First-principles data

Formula  Symmetry  Case  Theory  Result
ordered In0.6Al0.4P  Cm  -  GFN1-xTB (tight binding)  cell volume per atom 24.3 Å^3/atom
Ba3Ga2Si2  C2/m  Al replacing Si (Al_Si), 1/10 substitution  r²SCAN  N(E) within ~0.4 eV of E_F 0.438 states/eV per atom